Calculated properties

We ran PET-MAD-S 1.6 (machine-learned potential) on Mg2LaYSc2Pt4 (C222) and found that its bulk elastic modulus is 92 GPa.

When GaAl3Fe4Ge4 (I4mm) is calculated with GGA-PBEsol, the bulk elastic modulus is 143 GPa.

When Sn8AgNi (C222) is calculated with r²SCAN, the bulk elastic modulus is 57 GPa.

We ran PET-OMAD-S (machine-learned potential) on Hg2MgS3 (Cmc21) and found that its bulk elastic modulus is 57 GPa.

When Al3RhTi2 (P3m1) is calculated with PET-OMAD-S (machine-learned potential), the bulk elastic modulus is 111 GPa.

When hcp iridium is calculated with r²SCAN, the bulk elastic modulus is 376 GPa. Experimentally, Ir (fcc, Fm-3m) has a bulk modulus of 355 GPa (300 K).

When CsCuClBr (Cmcm) is calculated with GGA-PBEsol, the bulk elastic modulus is 23 GPa.

We ran SevenNet-0 (machine-learned potential) on NaKTe (F-43m) and found that its bulk elastic modulus is 15 GPa.

We ran GGA-PBEsol on SrYAgSSe2 (Cmcm) and found that its bulk elastic modulus is 56 GPa.

We ran r²SCAN on α-titanium (P63/mmc) and found that its bulk elastic modulus is 117 GPa. Experimentally, it has a bulk modulus of 108 GPa (hcp).

When Hg2Zn2SeS2Te (Pm) is calculated with Stillinger-Weber (force field), the bulk elastic modulus is 70 GPa.

When Th4N4BrCl3 (I4mm) is calculated with PET-MAD-S 1.6 (machine-learned potential), the bulk elastic modulus is 70 GPa.

When NbVMo4 (Cmmm) is calculated with SevenNet-l3i5 (machine-learned potential), the bulk elastic modulus is 230 GPa.

When Ru2MoMn3 (P4/mmm) is calculated with PET-OMat-S (machine-learned potential), the bulk elastic modulus is 183 GPa.

We ran GGA-PBEsol on GaInMg5 (P4/mmm) and found that its bulk elastic modulus is 42 GPa.

When Cd3ZnSTe3 (Cm) is calculated with HSE, the bulk elastic modulus is 46 GPa.